According to PBEsol ΔSCF on r2SCAN+rVV10 geometries, an O atom (in C5O5W; bonded to C; 5.6 Å above the adsorbate-free surface's top heavy atom) of the adsorbed product of the step W(CO)6 → W(CO)5* + CO on hydroxylated α-Al2O3(0001) (15.3 bridging OH/nm²) (coverage 0.73 per nm²) (remark: its lab check passed, but had no case like this; the product may have lower forms) has an O 1s binding energy (referenced to the vacuum level of the adsorbate-free surface, calibrated to one measured line) of 536.93 eV and an oxygen 1s core-electron binding energy shift (ΔCEBE) from the same level in the substrate of 2.59 eV.
According to HSE06, a complex of a lanthanum vacancy and silicon on the lanthanum site (V_La–Si_La) in hexagonal La2O3 (#164) (charge -1, spin 1/2, about C1 symmetry, nucleus: La with 7 O at 2.35 to 2.99 Å, 4.15 Å from the atom with the most spin) (remark: this charge is never the stable one) has a site spin magnetisation (Voronoi-cell integration) of 0.000 electrons, a spin-up minus spin-down p occupation in the atom's PAW sphere of 0.001 electrons and a d-orbital spin population in the atom's PAW sphere of -0.001 electrons.
At the B3LYP-D4/C-PCM level, the second TS in aqueous-phase acid hydrolysis of the Si-N linkage of the Si(OH)3-NHSiH3 silicon nitride cluster by H3O⁺ (no further explicit waters, etchant at 1 mol/L, associative path; at this point: Si-N breaks) shows an internuclear distance of the scissile Si–N bond to the leaving group of 3.098 Å and an absolute value of the imaginary frequency of 123 1/cm.
According to rev-vdW-DF2, adsorbed HN(CH3)2 on Al-terminated NiAl(100) (remark: this method missed its lab check) has an Ead (negative = bound) of -1.41 eV and an energy of formation from CH4(g), NH3(g) and H2(g) of 0.48 eV.
According to RPBE-D3//r2SCAN+rVV10, MoF6 adsorbed on hydroxylated wurtzite ZnO(10-10), with 3.0 terminal OH, 3.0 bridging OH and 3.0 H2O per nm² (coverage 0.75 per nm², intact) (remark: not checked against measurements; at best metastable, as a reacted form is lower in r2SCAN+rVV10; a bond of the surface opens) has an energy of adsorption, negative when adsorption is favorable of -1.16 eV.
According to r2SCAN on r2SCAN+rVV10 geometries, an O atom (bonded to N, and to Ru of the surface) of intact adsorbed Co(CO)3(NO) on clean Ru(0001) surface (coverage 0.99 per nm²) (remark: partly dissociated, with a bond stretched by over 18%) has an initial-state Bader charge of O (no core hole) of -0.56 e, a Bader atomic charge q(O) in the core-hole final state, hole charge counted of -0.45 e and a Bader electrons gained by the adsorbate upon core-hole creation (overestimates the charge transfer) of 0.86.
According to optB86b-vdW on r2SCAN geometries, vacancy-mediated manganese diffusion in NbN (#187) (on Nb's site, paired with a vacancy of Nb) (remark: not checked against measurements) has an impurity–vacancy binding energy (positive if attractive) of 0.10 eV.
At the HSE06 level, W on Si's site near the interface of SiO2 on Si(001) (model 3) (1.4 Å into the amorphous SiO2 from interface 2, at a site bonded to 4 O) (remark: one site in one model) shows a M_tot (spin) for charge state +2 of 0.00 Bohr magnetons, a distance from the W atom to its nearest bonded neighbor, O, in the +2 charge state of 1.759 Å, an IAO partial charge on W (charge state +2) of 1.99 e and a max. Hirshfeld spin per atom (W, q = +2) of 0.32 Bohr magnetons.
According to rev-vdW-DF2, the band of the Ga-O stretch of O bonded to Ga and Si (one mode per cell) at the reacting site after the step O-SiH3* + H2O → O-SiH2(OH)* + H2 (earlier: SiH3(NiPr2) binds at O-H and loses NiPr2 as HNiPr2) on amorphous InGaZnO4 with 6.9 OH/nm² (1.2 nm² cell) (remark: one small patch, and a learned potential made the glass; the product may have lower forms) has a ⟨d⟩ of the stretching bonds of 1.809 Å.
According to rev-vdW-DF2, the band of the bend of CH bonded to two C and Ir (mixed with the C-C stretch of CH bonded to two C and Ir; bend of CH bonded to two C and Ru; the 3rd highest in wavenumber of 5 such; 2 modes per cell) at the reacting site after the step RuCp2 → Ru(C5H5)* + C5H5* on bare Ir(111) (1.0 nm² cell) (remark: not checked against measurements; the product may have lower forms) has an IR intensity per cell with the field normal to the surface of 0.1 km/mol.
At the r2SCAN + T-matrix and Boltzmann transport level, copper on the gallium site (Cu_Ga) in α-Ga2O3 (neutral, 2 unpaired electrons, 1e20 defects/cm³, averaged over directions) (remark: this method missed its lab check; leaves out scattering by the defect's spin or reorientation) shows a relative lowering of the 300 K lattice thermal conductivity of 1.3 % and an additional thermal resistivity at 300 K of 0.81 m K/kW.
According to r2SCAN+rVV10, a C atom (bonded to 3 C) of intact adsorbed Pt(MeCp)Me3 on clean Ge(100)-p(2×2) with buckled dimers (coverage 0.78 per nm²) (remark: partly dissociated, with a bond stretched by over 18%; at best metastable, as a reacted form is lower) has a lower end of the C–C bond-length range of 1.36 Å, a maximum bond distance r_max(C–C) of 1.49 Å and a height h above the top non-H atom of the adsorbate-free slab of 2.2 Å.
At the r²SCAN level, an In atom (bonded to 6 O; 3.33 Å from the defect) at an O vacancy with one H 2.5 Å away (charge -1; as H on metal; the missing O was bonded to 3 In and 1 Ga; the metals nearest to the vacant site are Ga at 1.6 Å, In at 2.1 Å, In at 2.2 Å, In at 2.4 Å and In at 3.6 Å) in amorphous In-Ga-Zn oxide (In:Ga:Zn = 10:1:1) (remark: not checked against measurements; a learned potential made the glass; the structure isn't a minimum in HSE06; metals trap two of the electrons, and in HSE06 such forms are almost never as stable as charge +1; without the cell's charged background, about 0.2 eV higher per unit of positive charge; with the core hole its sign may differ) shows an In 1s XPS binding energy shift (initial-state approximation) referenced to the mean of all In sites in the defect-free film of 0.24 eV and an In 1s binding energy shift in the initial-state approximation, relative to the same atom without the defect of 0.04 eV.
According to r2SCAN+rVV10, a neutral Al atom on C's site in unterminated diamond(001) surface in its 2×1 reconstruction (1.01 nm² cell) (remark: includes a rearrangement of the surface) has a Bader charge of the Al atom (in the fourth atomic layer (under a dimer row)) of 2.46 e.
According to r2SCAN ΔSCF on r2SCAN+rVV10 geometries, an N atom (in C11H24HfN3, which has no bond to the surface; bonded to H, 2 C and Hf; donating 2 H bonds to O) of reacted HfCp(NMe2)3 (turned into C11H24HfN3 (with H from the slab, with no bond to the surface)) on TiN(111), with a full layer of O in the places of the next N, and H on one O in three (coverage 0.62 per nm²) (remark: its lab check passed, but had no case like this; an idealized termination; other products may be lower) has a N 1s core-level shift excluding final-state screening, relative to the same line of the substrate of 2.26 eV.
At the PBE0-D3(BJ)/SMD//B3LYP-D4 level, the aqueous cleavage of the Ge-Ge bond of Ge(OH)2F-GeH3 (a cluster model of germanium) by F⁻ (3 further explicit waters, etchant at 1 mol/L, an alternative to the lowest path found, associative path) (remark: this method missed its lab check; ωB97M-V's barriers for Ge and SiGe are far above those from measured etch rates) shows a Gibbs free energy barrier at 25 °C (largest rise from the reactants or any preceding minimum) of 137.5 kJ mol⁻¹.
According to DD-PBE0 on HSE06 geometries, a complex of a substitutional tin impurity and a substitutional gold impurity (Sn_Si–Au_Si) in Si (charge 0, spin 1/2, about Cs symmetry, nucleus: Au with 3 Si at 2.36 to 2.40 Å and 1 Sn at 2.67 Å, part of the defect, 2.4 Å from the atom with the most spin) (remark: transition-metal guests' couplings missed their lab check; the orbital term is left out, and may be large) has a ¹⁹⁷Au isotropic hyperfine coupling constant of -23.5 MHz and a ¹⁹⁷Au anisotropic hyperfine coupling b (A∥ = a + 2b) of 17.7 MHz.
At the RPBE//rev-vdW-DF2 level, SiBr3CH3 adsorbed on Si-terminated ZrSi2(021) (axes c < a < b) (remark: the same calculation in rev-vdW-DF2 missed its lab check) shows an Ead (negative = bound) of 0.35 eV and an E_f (vs. CH4(g), SiH4(g), HBr(g), H2(g)) of -1.52 eV.
According to r²SCAN, vanadium on the indium site in InAs (neutral, 2 unpaired electrons) (remark: the host's gap nearly or wholly closes in this functional) has an on-site IFC of V (isotropic) of 10.1 eV/Å².
According to DD-PBE0 on HSE06 geometries, a complex of yttrium on the hafnium site and tantalum on the hafnium site (Y_Hf–Ta_Hf) in HfZrO4 (#7) (polar orthorhombic phase, Hf and Zr in alternate (001) planes, charge +1, spin 1/2, about C1 symmetry, nucleus: Hf with 7 O at 2.03 to 2.22 Å, 2.21 Å from the atom with the most spin) (remark: a lower, rearranged state exists) has a site spin magnetisation (Voronoi-cell integration) of -0.017 electrons.
According to RPBE//rev-vdW-DF2, the reaction Hf(NH2)CpCl3* + H* → Hf(NH2)CpCl2* + HCl* on Hf/N-terminated HfN(100) (remark: a reactant or product has no intact minimum) has a transition-state energy relative to the separately adsorbed reactants of 3.80 eV.
According to binary-encounter-Bethe (BEB) theory on G0W0 levels//ωB97X-D3(BJ), gaseous SeCl(NEtMe) (name: chloro(ethylmethylamido)selenium) (remark: not checked against measurements) has an electron impact energy at maximum σ_ion of 69 eV.
According to HSE06, a complex of a substitutional germanium impurity and a substitutional aluminum impurity (Ge_C–Al_C) in diamond (C) (in its lowest form at each charge) has a minimum principal component of the elastic dipole tensor, charge state +1, Fermi level at the valence band maximum (positive for expansion) of 20.2 eV, a second-largest principal value of the elastic dipole tensor Pij at q = +1 with the Fermi level at the valence band edge (positive sign for expansion) of 66.1 eV and a maximum eigenvalue of the elastic dipole tensor Pij for q = +1 and EF = E_VBM (positive = expansive) of 66.1 eV.
At the RPBE on r2SCAN+rVV10 geometries level, a zero-bias MIM junction of FE Hf0.5Zr0.5O2(001) (Pca2_1) with Mo(110) on both sides (8 cation planes thick, ordered alloy, bcc Mo strained to fit the film, abrupt single-domain model, polarization counted from cubic fluorite, polarized from bottom to top, with one added H atom in the bottom electrode, one per 79 Å², neutral cell) (remark: not checked against measurements) shows a ΔEf(added H), H2 reference at 0 K, uncorrected of 0.32 eV.